Simulation summary

At the HSE06@PBE level, Zn3SeTe2 (P3m1) shows a theoretical largest energy gap near the Fermi level of 1.465 eV and a theoretical energy of the lowest unoccupied state relative to the highest occupied state of 1.465 eV. According to GGA-PBE, NaLi3C2O6 (C2/m) has a ⟨dNN⟩ of 1.557 Å, a length of lattice vector b of 4.892 Å and an avg. distance from Li to its 6 NNs of 2.283 Å. According to GGA-PBE, La2Sb (I4/mmm) has a DOS within ~0.2 eV of EF of 1.368 states/eV per atom. At the GGA-PBE level, a neutral O vacancy (next to 5 Mg and 1 Zn) in Mg5ZnO6 (C2/m) (24-atom cell) shows a mean outward relaxation of the nearest neighbours around the defect of -0.019 Å and a maximum host-atom displacement of 0.519 Å. At the GGA-PBE level, Cl substituting for C in NbMoCN (P3m1) (1 in 9) shows a lattice parameter a of 2.996 Å, a cell parameter along the c axis of 5.558 Å, a ⟨dNN⟩ (dopant site, 6-fold coordination) of 2.383 Å and a relative variation of the volume per atom of 2.677 %. At the GGA-PBE level, Zn-site Fe in wurtzite zinc monoselenide (25% Fe doping, +2% biaxial strain in the (0001) plane) shows a lattice parameter a of 4.131 Å, a cell parameter along the c axis of 6.557 Å, a ⟨dNN⟩ (dopant site, 4-fold coordination) of 2.491 Å and a relative variation of the volume per atom of -0.343 %. According to r²SCAN+D3(BJ), a freestanding sheet of CdI2-type magnesium diiodide (P-3m1) (1 monolayer) has a hole effective mass (harmonic mean over directions) of 0.617 m_0. At the r2SCAN meta-GGA level, the (010) surface of TiAs2 (Pnnm) (16.4 Å film) shows a DOS within ~0.2 eV of EF of 0.470 states/eV per atom. According to r2SCAN meta-GGA, the (001) facet of NaCl-type caesium iodide (11.5 Å thick layer) (remark: doubtful: it includes the strain energy of another functional's geometry) has an E_surf of 0.08 J/m². According to GGA-PBE, YNiAl (P-62m) has a formation energy from the elements of -0.61 eV atom⁻¹. At the GGA-PBE level, the (11-20) facet of InGaNAs (P3m1) (3.7 Å thick layer) shows an ionization energy of 5.13 eV. According to GGA-PBEsol, Cs4Li2InGaCl12 (I4/mmm) has a density of 3.552 g/cm3, a ⟨dNN⟩ of 2.634 Å, a lattice parameter a of 7.172 Å, a cell parameter along the c axis of 21.00 Å, an avg. distance from In to its 6 NNs of 2.528 Å and an avg. distance from Ga to its 6 NNs of 2.394 Å. According to GGA-PBEsol, a neutral Zn vacancy defect in MoSi2-type Ti2Zn (supercell size: 27 atoms) has a DOS within ~0.4 eV of EF of 0.949 states/eV per atom. At the SCAN level, a sheet of Sb4Se3S3 (remark: doubtful: it includes the strain energy of another functional's geometry) shows a mixing enthalpy ΔH_mix with respect to Sb2S3 and Sb2Se3 in the same 2D structure of 7.675 meV per atom. According to GGA-PBE, Mn substituting for Zn in CuZnO2 (P-4m2) (1 in 8) has a lattice parameter a of 3.196 Å and a ⟨dNN⟩ (dopant site, 4-fold coordination) of 1.735 Å. At the GGA-PBEsol level, the (110) facet of potassium fluoride (Fm-3m) (15.0 Å thick layer) shows a ⟨dNN⟩ of 2.592 Å, a slab thickness between the outermost nuclei of 12.97 Å and a closest atom–atom distance of 2.546 Å.